Simulation summary

* bare W(110), (tert-butylimido)tris(dimethylamido)tantalum adsorbed on a full inhibitor layer of aniline (bound by aniline → C6H6N* + ½ H2; 2.0 per nm²), less one molecule per cell,, 1.48 nm² cell: r2SCAN+rVV10 shortest Ta–W distance between the molecule and the surface (Ta in the molecule, W in the surface) 3.11 Å, shortest N–W distance between the molecule and the surface (N in the molecule, W in the surface) 2.28 Å, Ta height of the precursor above the pristine layer's top heavy atom 0.7 Å, sum of the Bader net atomic charges over the adsorbed molecule -0.36 e